Computed values

substitutional Ga on the Si site near the interface of Si3N4 on the polar faces of Al0.25Ga0.75N (3.7 Å into the amorphous Si3N4 from interface 2, the N face, (000-1), of Al0.25Ga0.75N against Si3N4, at a site bonded to 4 N) was studied in r2SCAN meta-GGA (remark: one site in one model; shallow levels aren't counted), where its defect charge q stable over the whole Al0.25Ga0.75N bandgap equals -1 e.